Simulation summary

With rev-vdW-DF2, we obtain for the dissociation of adsorbed HCO into adsorbed CH and O on Mo/N-terminated β-Mo2N(001) a C-O bond length in the transition state (breaking bond) of 1.74 Å, a transition-state imaginary-mode wavenumber with immobile slab atoms, sign dropped of 511 cm⁻¹, a net adsorbate charge at the transition state from Bader analysis of -1.30 e and an E_ZPE(TS) − E_ZPE(IS) of -0.06 eV. Calculations on pseudomorphic Pd on bare WC(0001), ending in W with rev-vdW-DF2 (remark: the same calculation in r2SCAN+rVV10 missed its lab check on wetting) yield a per-atom energy of deposited monolayer 1 relative to the unstrained bulk metal (negative if the film wets the substrate) of -0.92 eV, an energy cost per atom of growing monolayer 2 from strain-free bulk metal of -0.11 eV, an energy cost per atom of growing monolayer 3 from strain-free bulk metal of 0.19 eV, a first-monolayer wetting energy per unit area relative to the bulk metal (negative = wetting) of -2.01 J m-2 and an energy released per atom on forming the first monolayer from free gas-phase atoms (positive if exothermic) of 4.94 eV. With RPBE//rev-vdW-DF2, we obtain for the elementary step CH3CHCH* → CH2CHCH* + H* at the N/Ti-terminated (100) surface of TiN an E_a from the adsorbed reactant of 1.53 eV. Calculations on an inhibitor layer of aniline (bound by aniline → aniline*) on bare Ir(111) (1.59 nm² cell) with r2SCAN+rVV10 (remark: this method missed its lab check on layers' densities and losses; one more molecule would fit) yield a reaction energy per additional molecule on increasing the coverage from 0.6 to 1.3 nm⁻² of -2.44 eV and a reaction energy per additional molecule on increasing the coverage from 1.3 to 1.9 nm⁻² of -1.65 eV. Calculations on an O atom (bonded to 2 In, 1 Ga and 1 Zn; 3.09 Å from the defect) at an O vacancy holding one H (charge -1; as H on metal; the missing O was bonded to 2 In and 1 Ga; nearest metals In at 1.6 Å, In at 2.0 Å, In at 2.9 Å, In at 3.5 Å and Ga at 3.5 Å) in low-density amorphous InGaZnO4 (5.24 g/cm³) with r2SCAN (remark: not checked against measurements; a learned potential made the glass; metals trap two of the electrons, and in HSE06 such forms are almost never as stable as charge +1; without the cell's charged background, about 0.2 eV higher per unit of positive charge; with the core hole its sign may differ) yield an initial-state oxygen 1s core-electron binding energy minus its mean value in the film without defects of 0.31 eV and an initial-state oxygen 1s core-electron binding energy minus that of the same atom without the defect of -0.17 eV. With CCSD(T)//PBE0-D3(BJ), we obtain for the gas-phase reaction AlCl2(OEt) → AlCl(OEt) + Cl (remark: not checked against measurements) a ΔH_diss(298 K) of the bond of 486.3 kJ mol⁻¹. With rev-vdW-DF2 on r2SCAN+rVV10 geometries, we obtain for one He atom on free-standing graphene with a six-atom hole (one ring) (remark: r2SCAN+rVV10 missed its lab check on the few such cases measured) an adsorption energy E_ads in the physisorbed state (negative when bound) of -0.018 eV. Calculations on the reaction Ru(dmbd)(CO)3 → C9H9O3Ru* + H* (by C-H scission, on the surface's metal atoms; Ru(dmbd)(CO)3 = tricarbonyl(2,3-dimethylbutadiene)ruthenium) on (2×1) oxygen-covered Mo(110) surface (½ ML in threefold sites) (1.12 nm² cell, gas at 10 Pa) with transition-state theory on rev-vdW-DF2//r2SCAN+rVV10 (remark: this method missed its lab check on sticking probabilities; assumes that the H is carried off; includes a rearrangement of the surface; with estimated vibrations) yield a log10 of the net turnover frequency in s⁻¹ at 150 °C, neglecting competing reactions of -8.4, a log10 of the net turnover frequency in s⁻¹ at 250 °C, neglecting competing reactions of -4.3, a log10 of the net turnover frequency in s⁻¹ at 350 °C, neglecting competing reactions of -2.7 and a log10 of the net turnover frequency in s⁻¹ at 450 °C, neglecting competing reactions of -2.8. Calculations on the reaction SiCl2(g) + Cl* → SiCl3* (insertion in a surface bond) at a surface Si atom on Cl-covered Si(001)-2×1 (2.36 nm² cell) with transition-state theory on HSE06-D3(BJ)//r2SCAN+rVV10 (remark: not checked against measurements) yield a log10 of the gas-surface reaction rate in s⁻¹ per free site at a reactant gas pressure of 1 Torr and 400 °C of 0.8, a log10 of the gas-surface reaction rate in s⁻¹ per free site at a reactant gas pressure of 1 Torr and 600 °C of 0.9, a log10 of the gas-surface reaction rate in s⁻¹ per free site at a reactant gas pressure of 1 Torr and 800 °C of 1.0, a log10 of the gas-surface reaction rate in s⁻¹ per free site at a reactant gas pressure of 1 Torr and 1000 °C of 1.2, a common logarithm of the rate constant in s⁻¹ for the adsorbed reactant to cross the barrier at 400 °C of 9.0 and a common logarithm of the rate constant in s⁻¹ for the adsorbed reactant to cross the barrier at 600 °C of 9.5. With CCSD(T)//ωB97X-D3(BJ), we obtain for gaseous RuF2Cl (name: chlorodifluororuthenium) (remark: not checked against measurements) a vertical IE of 10.35 eV, a vertical EA of 2.75 eV, an adiabatic electron affinity of 3.26 eV and an anion VDE of 4.03 eV. Calculations on an isolated system of one neutral potassium atom and one neutral calcium atom (lowest electronic state found, relative to the separate atoms) with scalar-relativistic PBE0 (remark: not checked against measurements) yield a V(r = 3 Å) of 0.640 eV, a V(r = 3.25 Å) of 0.231 eV, a V(r = 3.5 Å) of -0.019 eV and a V(r = 3.75 Å) of -0.155 eV. With PBEsol ΔSCF on HSE06 geometries, we obtain for an O atom (bonded to 2 Si at 1.63 to 1.64 Å with an angle of 158°; 2.6 Å from the defect's centre; 0.1 Å into the Si from the Si/SiO2 interface at the channel's upper face) at interstitial H (charge 0; spin moment 1 μB; 0.2 Å into the Si from the Si/SiO2 interface at the channel's upper face) in a stack of HfO2/SiO2/Si(001) (remark: atoms' shifts narrowly missed their lab check; one small model of the interface) a contribution of initial-state effects to the oxygen 1s XPS shift compared with the same atom without the defect of 0.10 eV and a final-state component of the O 1s CLS vs. the same atom in the defect-free cell of 0.02 eV. Calculations on the reaction CCCCC* → CCCC* + C* on Al-terminated γ-TiAl(110) with harmonic transition-state theory on RPBE//rev-vdW-DF2 (remark: the saddle has no imaginary mode on a rigid slab) yield a log10 of the forward rate constant in s⁻¹ at 200 °C of -5.8, a log10 of the forward rate constant in s⁻¹ at 300 °C of -2.4, a log10 of the forward rate constant in s⁻¹ at 400 °C of -0.1 and a common logarithm of the rate constant of the back reaction in s⁻¹ per site, at 300 °C and unit coverages of 2.2. With PBE0-D3(BJ)//ωB97X-D3(BJ), we obtain for the gas-phase electron-impact dissociative ionization e + ReO2Cl2 → ReOCl2⁺ + O + 2e (remark: not checked against measurements; a ground state's spin is unsure) a reaction threshold energy from thermochemistry at 0 K of 14.58 eV. With r2SCAN-D4/SMD//B3LYP-D4, we obtain for the aqueous-phase hydrolysis of the Ge-O linkage by H3O⁺ in the GeCl3-OGeH3 cluster representing GeO2 (3 further explicit waters, etchant at 1 mol/L, associative path) (remark: this method missed its lab check; in ωB97M-V/SMD it lies below a neighboring minimum, so is no barrier from that side) a G(TS2) − G(separated reactants) for H transfer at 25 °C of 54.2 kJ mol⁻¹ and a ΔG(TS3, H transfer) vs. separated reactants at 25 °C of 53.5 kJ mol⁻¹. With HSE06-D3//r2SCAN+rVV10, we obtain for Ti(NMe2)4 adsorbed on fluorinated monoclinic ZrO2(-111), with 18.0 F per nm² (coverage 0.75 per nm², intact) (remark: not checked against measurements; the surface is metastable, as it has a lower form; a bond of the surface opens) an electronic adsorption energy ΔE_ads, exothermic negative of -1.33 eV. Calculations on Cr_Al at the 180° domain wall parallel to (10-10) in hexagonal wurtzite AlN (the zigzag inversion boundary IDB*, charge 0, one defect per 93 Å² of wall, wall moving held flat) with r2SCAN+rVV10 (remark: not checked against measurements) yield a barrier to the wall stepping through the defect in the more favorable direction of 2.813 eV, an activation energy for the domain wall to step through the defect (harder direction) of 3.084 eV, an overall barrier to wall passage through the defect, lower-barrier direction of 3.378 eV, a maximum cumulative energy rise as the domain wall passes the defect, harder direction of 3.380 eV and a domain-wall propagation barrier in the absence of the defect, at equal wall area of 3.109 eV. Calculations on chlorine substituting for oxygen in amorphous indium gallium oxide with In:Ga = 3:1 (at an O site originally bonded to In at 2.15 Å, In at 2.16 Å, In at 2.17 Å, In at 2.21 Å, Fermi level at the conduction band minimum, against ½Cl2 and ½O2) with DD-PBE0 (remark: a learned potential made the glass; not checked against measurements; one site in one model) yield a defect formation energy, q = +1 of 2.91 eV and a defect formation energy, q = -1 of 3.88 eV. With r2SCAN+rVV10, we obtain for polar orthorhombic (Pca21) HfO2 with Gd on 6.25% of the cation sites, Sc on 6.25% of the cation sites and compensating vacancies on 3.12% of the O sites (stress-free, one quasi-random Hf28Gd2Sc2O62 cell, uniform polarization reversal with the polar and spacer layers swapping roles) (remark: 4f levels left out) a transition-state cell volume normalised by the number of cation sites of 33.42 Å³ and a theoretical band gap (at the transition state) of 4.56 eV. Calculations on a Si dangling bond (backed by three Si) near the interface of Al2O3 on Si(001) (0.5 Å into the Si from interface 2, the lower (001) face of Si against Al2O3, total charge 0, reaction: Si• + HF → Si-F + H) with HSE06 (remark: one path at one site in one model; the released atom ends up bonded, not free; an end point may not be fully relaxed; the path dips below its start; the path dips below its end; the products have a lower arrangement; not checked against measurements) yield a reaction energy, ΔE of -0.12 eV. With r2SCAN+rVV10, we obtain for HfI4 adsorbed on bare cubic TaN(100), distorted (1.54 nm² cell) (remark: not checked against measurements; a structure isn't fully relaxed; the ideal slab's distortion is peculiar to this cell) a molecular E_ads, negative for exothermic adsorption of -4.52 eV. With r2SCAN, we obtain for a Si dangling bond (backed by two O and one Si) with added H near the interface of SiO2 on Si(001) (model 2) (0.9 Å into the amorphous SiO2 from interface 1) (remark: one site in one model; shallow levels aren't counted; a lower structure may be missing) a single stable charge state over the full range of E_F in the Si gap of 0.00 e. With r2SCAN, we obtain for interstitial N complexed with interstitial N (N_{i}–N_{i}) in hexagonal GaN (charge +2, Cs symmetry, local vibrational mode: the 3rd highest of 8 found about its light atoms, mainly a stretch of N-N) (remark: the defect has a further local mode, which wasn't calculated) a ¹⁴N → ¹⁵N isotope shift of the harmonic frequency with both defect N atoms substituted of -20.0 cm⁻¹ and a harmonic mode shift Δν on ¹⁵N labelling of one ¹⁴N site 1.36 Å away from the defect N of -14.2 cm⁻¹. Calculations on an O atom (bonded to 2 In and 1 Zn at 1.94 to 2.19 Å) in amorphous ternary oxide containing indium and zinc in a mole ratio of 1 to 3 (defect-free, quenched sample 2) with LAK on r2SCAN geometries (remark: such values missed their lab check; a learned potential made the glass) yield a ¹⁷O NMR quadrupolar coupling parameter C_Q of 2.70 MHz.